r2SCAN meta-GGA run on CaSn₃Te₄ (Pm3̄m, cubic) finished: mean atomic volume = 32.5 Å^3/atom
DFT (PBEsol) run on Pb4GeSe2Te3 (R3m) finished: calculated band gap = 0.38 eV
optPBE-vdW run on BaEuIr₂Ge₆ (Amm2, orthorhombic) finished: net magnetic moment μ = 0.68 μB/atom
r2SCAN meta-GGA run on cesium tribromogermanate (Pnma, orthorhombic) finished: softest optical mode frequency at q = 0 (negative if unstable) = -83.45 cm^-1
LAK run on SnGe₂SiS₈ (P4̄, tetragonal) finished: calculated direct gap Eg,dir = 3.137 eV
BEEF-vdW run on Lu4SnC2Sb (P-6m2), on the lattice of Sc4SnC2Sb finished: DOS within ~0.2 eV of EF = 0.316 states/eV per atom
HISS run on In₂Al₂N₃Sb (Pm, monoclinic) finished: mean atomic volume = 16.2 Å^3/atom
PET-OMAD-S (machine-learned potential) run on Zr6Ta3Ir2Rh (Cmmm), +0.75% biaxial strain in the (100) plane finished: softest optical mode frequency at q = 0 (negative if unstable) = 47.43 cm^-1
SCAN+rVV10 run on Hg₃Mg₃S₅Te (P3m1, trigonal) finished: calculated band gap = 0.00 eV
HSE06 hybrid DFT run on RhPdCuAl (F-43m), +3% biaxial strain in the (111) plane finished: mean atomic volume = 13.8 Å^3/atom
PET-OMAD-S (machine-learned potential) run on CsTe (Pbam, orthorhombic) finished: formation energy per atom = -0.87 eV per atom
DFT (PBEsol) run on VMo2SiC4 (P3m1) finished: ν_VRH = 0.370, longitudinal wave speed cL in a polycrystal = 7.169 km s⁻¹, speed of sound (shear waves, polycrystal) = 3.260 km s⁻¹, elastic-constant Debye temperature TD = 482.7 K
DFT (PBEsol) run on Ti₂HfRh₃ (P4/mmm, tetragonal) finished: elastic constant C33 = 304.8 GPa, elastic constant C44 = 55.42 GPa, direction-averaged Drude plasma frequency = 3.929 eV, unscreened plasma energy in the basal plane = 4.368 eV, c-axis Drude plasma frequency = 2.854 eV, ⟨ρλ⟩ (orientational average) = 11.75 10⁻¹⁶ Ω m²
DFT-LDA run on Ti₃Mo₂Zn (P4/mmm, tetragonal) finished: DOS within ~0.2 eV of EF = 1.145 states/eV per atom
LC-ωPBE run on Ag₂Pb₂S₃ (C2/m, monoclinic) finished: calculated band gap = 5.27 eV
HISS+SOC run on In₃GaAs₃Sb (Pm, monoclinic), +1.5% uniaxial strain along [001] finished: calculated direct gap Eg,dir = 0.153 eV, E(ε) − E(0) = 2.104 meV/atom, applied uniaxial stress (σ > 0 for tension) = 1.498 GPa
HSE06 hybrid DFT run on RbHgBiBr₆ (P312, trigonal) finished: calculated band gap = 3.43 eV
DFT (PBEsol) run on Mg₃HgTe₄ (Pm, monoclinic) finished: formation energy per atom = -0.65 eV per atom
SevenNet-l3i5+D3(BJ) (machine-learned potential) run on YAlO₂S (P4mm, tetragonal) finished: Hill-averaged shear modulus GH = 67.98 GPa, Young's modulus E in the Hill approximation = 172.0 GPa, elastic constant C11 = 245.4 GPa, elastic constant C12 = 103.1 GPa, elastic constant C13 = 66.55 GPa, elastic constant C33 = 167.4 GPa
DFT (PBEsol) run on InGaY4As6 (Cm) finished: mean atomic volume = 27.8 Å^3/atom
LAK run on WCo (P4/mmm, tetragonal) finished: mean atomic volume = 13.2 Å^3/atom
r2SCAN meta-GGA run on HfZrCoNi (Amm2), +1% biaxial strain in the (001) plane (remark: without LO-TO splitting) finished: highest optical phonon frequency at Γ = 217 cm^-1
DFT (PBEsol) run on La2CoIrGe2 (P-4m2) finished: DOS within ~0.4 eV of EF = 0.804 states/eV per atom, spin polarization near the Fermi level = 10.53 %, largest normal-mode wavenumber at the simulation cell's Brillouin-zone center = 247.5 cm^-1, largest on-site spin moment = 0.319 μB, alloy formation enthalpy from the P4/nmm parent compounds LaCoGe and LaIrGe = 20.20 meV/atom
DSH run on K₂AgSbO₄ (I4̄, tetragonal) finished: calculated direct gap Eg,dir = 4.302 eV